Simulation summary

Q: What does HSE06-D3(BJ)//r2SCAN+rVV10 give for the reaction Ta(NMe2)5 → Ta(NMe2)4* + NMe2* (dissociative adsorption) on bare Ge(100) showing the p(2×2) buckled-dimer structure (1.28 nm² simulation cell) (remark: not checked against measurements)?
A: The ΔE_ads before reaction (negative if bound) is -1.52 eV, the reaction energy relative to the separated reactants is -2.19 eV and the E(product, best site found) − E(separated reactants) is -2.33 eV.

Task: estimate the HISS result for a regular Hf–O bond near the HfO₂/Si(001) interface (1.7 Å into the amorphous HfO2 from interface 1, the upper (001) face of Si against HfO2, total charge 0, reaction: Hf-O + NH3 → Hf-NH2 + H-O) (remark: one path at one site in one model; the bonds that change differ from those named; not checked against measurements).
Answer: activation energy of the forward reaction 1.49 eV, Ea,rev 0.43 eV and energy of reaction (final minus initial state) 1.06 eV

Task: estimate the ωB97M-V//ωB97X-D3(BJ) result for the reactant-side complex (gas-phase ligand exchange, Ir(CH₃)F₅ + Al(CH₃)₃ → Ir(CH₃)₂F₄ + Al(CH₃)₂F) (quartet state) (remark: not checked against measurements; strong spin-orbit coupling is left out).
Answer: H − H(separated reactants) at 298 K -282.5 kJ mol⁻¹

Q: What does r2SCAN meta-GGA give for an O atom (bonded to 4 In; 3.15 Å from the defect) at interstitial H (charge -1; as H on metal; nearest metals In at 1.9 Å, In at 2.0 Å, In at 2.6 Å, In at 3.2 Å and In at 3.5 Å) in In-Zn-O in the amorphous phase (In:Zn at. ratio 1:1) (remark: not checked against measurements; a learned potential made the glass; usually not the lowest form at this charge; without the cell's charged background, about 0.2 eV higher per unit of positive charge; with the core hole its sign may differ)?
A: The initial-state chemical shift of the O 1s binding energy from its mean in the defect-free film is -0.23 eV and the initial-state O 1s core-level binding energy shift relative to the same atom in the defect-free structure is -0.05 eV.

Task: estimate the BEEF-vdW on rescaled rev-vdW-DF2 geometries result for near-surface diffusion of N away from the bulk in Si/Ti-terminated TiSi(210) (axes b < c < a, the most weakly bound atom of an adsorbed layer of 10.3 N atoms/nm² (10 per cell), with the others left on the surface, from its most stable site up to 2.15 Å deep to that on the surface) (remark: not checked against measurements; the layer reconstructs the surface, and other reconstructions may be lower).
Answer: energy barrier for the entire pathway, neglecting zero-point vibrational energy 1.81 eV

Q: What does optB88-vdW on rev-vdW-DF2 geometries give for an ordered monolayer of the carboxylic acid C13H23F3O2 (R-COOH → RCOO* + ½ H2, R = 12,12,12-trifluorododecyl) on (111) face of bare nickel (remark: this kind of calculation missed its lab check)?
A: The packing density with the lowest energy per molecule among 3.21, 3.85 and 4.81 is 4.81 molecules/nm².

Task: estimate the BEEF-vdW on rescaled rev-vdW-DF2 geometries result for fluorine ingress at the (111) face of molybdenum (1.9 fluorine atoms nm⁻², surface to subsurface (depth ≤ 2.15 Å), most stable site in each region) (remark: not checked against measurements).
Answer: energy barrier for the entire pathway, neglecting zero-point vibrational energy 5.82 eV

Task: estimate the rev-vdW-DF2//r2SCAN+rVV10 result for S adsorbed on clean Si(100)-p(2×2) with tilted dimers, 10.2 atoms/nm² (in-plane supercell area: 1.18 nm2) (remark: a rebuilt layer, which a real surface needn't reach; r2SCAN+rVV10 missed its lab check on level shifts).
Answer: shift of the vacuum level from the unmodified surface, relative to the potential deep in the slab 0.74 eV

Task: estimate the DFT (PBEsol) result for the band of the bend of OH bonded to Si (mixed with the motion of the slab's own bonds; the 3rd highest in wavenumber of 3 such; one mode per cell) at the reacting site before the step O-H* + SiMe3(NEt2) → O-SiMe2(NEt2)* + CH4 on amorphous SiO2 with 4.1 OH per nm² (1.5 nm² cell) (remark: such values missed their lab check in r2SCAN+rVV10; one small patch, and a learned potential made the glass; less sure, as it couples to atoms that were held).
Answer: harmonic frequency 814 cm-1

Task: estimate the transition-state theory with Eckart tunneling on PW6B95-D3(BJ)//ωB97X-D3(BJ) result for the gas-phase protolysis W(CH3O)2F4 + CH3OH → W(CH3O)3F3 + HF (remark: the same calculation in ωB97M-V missed its lab check on rates).
Answer: log10 k_HPL at 100 °C (k in cm³/molecule/s) -22.7, log10 k_HPL at 200 °C (k in cm³/molecule/s) -21.1, log10 k_HPL at 300 °C (k in cm³/molecule/s) -20.0 and log10 k_HPL at 400 °C (k in cm³/molecule/s) -19.2

Q: What does rev-vdW-DF2 on r2SCAN+rVV10 geometries give for one N2 molecule in non-crystalline Al₃O₃N (at the minimum-energy site of one simulation cell, centre 1.58 Å from the closest atom of the guest-free glass, closest contact N···Al = 2.13 Å) (remark: not checked against measurements; a learned potential made the glass; bonds of the glass change; for the intact gas, which may also react with the glass)?
A: The E(host + dissolved gas) − E(host) − E(free gas) is 1.71 eV.

Q: What does RPBE give for an Os adatom on Ag(111) (remark: the same calculation in r2SCAN+rVV10 missed its lab check on metal adatoms)?
A: The adatom binding energy relative to the free atom (negative = bound) is -2.142 eV.

Q: What does PBEsol on r2SCAN geometries give for a-SiOₓ with x = 1.5 and one extra Ir atom (total cell charge 0, mean over cells of the lowest-energy site) (remark: not checked against measurements; the glass is a bond-switching model)?
A: The solution energy referenced to bulk Ir is 1.16 eV and the E_sol vs. isolated Ir atom is -7.21 eV.

Task: estimate the r2SCAN meta-GGA result for Ge diffusion via vacancies in orthorhombic molybdenum mononitride (MoN) in Pnma (substituting for Mo, with an Mo vacancy partner, cell setting b < c < a, rich conditions bounded by the elemental phases or by spontaneous vacancy formation, other compounds neglected) (remark: this method missed its lab check; the perfect host can distort, which makes this less sure; a structure wasn't relaxed in its final electronic state; diffusion in real samples may be far faster).
Answer: activation energy for diffusion including vacancy formation in the molybdenum-rich limit 2.71 eV and activation energy for diffusion including vacancy formation in the nitrogen-rich limit 1.69 eV

Q: What does PBE0-D3(BJ) on r2SCAN+rVV10 geometries give for the reaction Si-N + HBr → Si-Br + H-N of one molecule with one Si-N bond in amorphous SiOCN with 11 at.% H (Si₄₀O₄₀N₁₈C₁₀H₁₄ model) (attack at Si bearing 3 O and 1 N, one 1.73 Å bond chosen as representative, leaving N attached to 3 Si with its other bonds 115° and 122° from it) (remark: not checked against measurements; the glass is a bond-switching model)?
A: The encounter complex energy relative to the infinitely separated molecule and glass is -0.51 eV.

Task: estimate the TASK on r2SCAN geometries result for AlN (P63mc) at a doping level of 1.3×10²¹ cm⁻³ (2.78% substitution of Al by C) (neutral dopants in periodic images, cell of undoped host at r2SCAN, Cs, no SOC) (remark: not checked against measurements; other states lie between the host-like edges).
Answer: calculated doping-induced band gap change between the host-like band edges -0.312 eV